When Ge on La's site in hexagonal La2O3 (space group P-3m1) (net spin 0 μB at charge -1 and 1 μB at charge -2) is calculated with r²SCAN (remark: one charge is never the lowest (negative U); one vibration describes it poorly; such values missed their lab check), the S (q = -1, from the q = -2 geometry) is 71, the effective phonon energy at charge -1, -1/-2 configuration coordinate is 24 meV and the effective phonon energy at charge -2, -1/-2 configuration coordinate is 18 meV.
When Zn on Ga's site next to a vacancy of Ga in InGaZnO4 (space group P2/m) (with its cations ordered, net spin 2 μB at charge 0 and 1 μB at charge -1) is calculated with HSE06 (remark: one vibration describes it poorly; such values missed their lab check), the S (q = 0, from the q = -1 geometry) is 51, the effective phonon energy at charge 0, 0/-1 configuration coordinate is 22 meV, the S (q = -1, from the q = 0 geometry) is 49 and the effective phonon energy at charge -1, 0/-1 configuration coordinate is 33 meV.
When V_Ti in anatase titanium(IV) oxide (total magnetization (μB): 0 for q = -2, 1 for q = -3, metastable minimum for q = -2) is calculated with HISS (remark: one charge is never the lowest (negative U); a lower electronic state was found; one vibration describes it poorly; such values missed their lab check), the S (q = -2, from the q = -3 geometry) is 33, the effective phonon energy at charge -2, -2/-3 configuration coordinate is 94 meV and the effective phonon energy at charge -3, -2/-3 configuration coordinate is 42 meV.
We ran r²SCAN on the (Al_Si–V_O) defect complex in α-quartz silicon(IV) oxide (total magnetization (μB): 0 for q = +1, 1 for q = 0, metastable minimum for q = 0) (remark: one charge is never the lowest (negative U); one vibration describes it poorly; such values missed their lab check) and found that its S (q = +1, from the q = 0 geometry) is 57, its effective phonon energy at charge +1, +1/0 configuration coordinate is 26 meV, its effective phonon energy at charge 0, +1/0 configuration coordinate is 37 meV and its emission bandwidth at 0 K for hole capture by a center of charge 0 is 0.67 eV.
When the (Ca_Ga–V_O) defect complex in β-gallia (space group C2/m, monoclinic) (CN(O site) = 3 Ga at 1.91 Å on average, CN(Ga site) = 6 O at 2.00 Å on average, total moment 0 μ_B in the +1 charge state and 1 μ_B in the 0 charge state) is calculated with HISS (remark: one charge is never the lowest (negative U); one vibration describes it poorly; such values missed their lab check), the S (q = +1, from the q = 0 geometry) is 110, the effective phonon energy at charge +1, +1/0 configuration coordinate is 18 meV and the effective phonon energy at charge 0, +1/0 configuration coordinate is 25 meV.
When the (N_O–Hᵢ) defect complex in bixbyite indium sesquioxide (space group Ia-3, cubic) (total magnetization (μB): 1 for q = +3, 0 for q = +2, metastable minimum for q = +3) is calculated with r²SCAN (remark: it has rearranged away from the named sites; one charge is never the lowest (negative U); the pair isn't bound at some charges; one vibration describes it poorly; one charge would lose its carrier to a band; from an extrapolated curve; such values missed their lab check), the S (q = +3, from the q = +2 geometry) is 35.
We ran r²SCAN on the (Ca_Ga–P_N) defect complex in gallium mononitride (total magnetization (μB): 0 for q = +3, 1 for q = +2, metastable minimum for q = +2) (remark: it has rearranged away from the named sites; one charge is never the lowest (negative U); the same atoms are lower as another defect; one vibration describes it poorly; from an extrapolated curve; such values missed their lab check) and found that its S (q = +3, from the q = +2 geometry) is 30 and its S (q = +2, from the q = +3 geometry) is 58.
When F_As in gallium monoarsenide (spin state with total moment 1 μB for defect charge +1 and 0 μB for defect charge 0) is calculated with HISS (remark: one charge is never the lowest (negative U); it has rearranged away from the named sites; one vibration describes it poorly; from an extrapolated curve; such values missed their lab check), the S (q = +1, from the q = 0 geometry) is 93.